First-principles data

According to SevenNet-l3i5+D3(BJ) (machine-learned potential), La3YO4Br2I2 (I4mm) has a Hill shear modulus of 20.32 GPa, a polycrystalline Young's modulus (Hill) of 50.18 GPa, an ω_max(Γ) of the simulation cell of 539.5 cm⁻¹, a ΔH_mix relative to Y2O2BrI (P4mm) and La2O2BrI (P4mm) of 5.434 meV per atom and a ν_VRH of 0.234.

According to MACE-MPA-0 (machine-learned potential), SrH2CaO2BrCl (Cm) has a lowest zone-centre optic mode frequency (negative when imaginary) of 59.40 cm⁻¹.

At the r²SCAN level, ordered Sn0.6Ge0.2Si0.2 (R3m) (+3.6% [1-100]/[0001] shear strain) (remark: without LO-TO splitting) shows a highest-frequency Γ mode without LO–TO splitting of 359 cm⁻¹.

At the PET-OMat-S (machine-learned potential) level, ZnNiCo2N (P4/mmm) shows a bulk modulus B0 of 185 GPa.

According to GGA-PBEsol, TiRuO3 (R-3) has an E_form of -1.9 eV per atom.

At the TASK level, Ga3PN2 (Cmc21) shows a calculated Eg of 3.0 eV.

According to HSE, Ga3AlPAs3 (R3m) (-2.4% biaxial strain in the (11-20) plane) (remark: without LO-TO splitting) has a highest-frequency Γ mode without LO–TO splitting of 405 cm⁻¹.

According to vdW-DF3-opt1, GaPtTa (F-43m) (remark: without LO-TO splitting) has a highest-frequency Γ mode without LO–TO splitting of 199 cm⁻¹.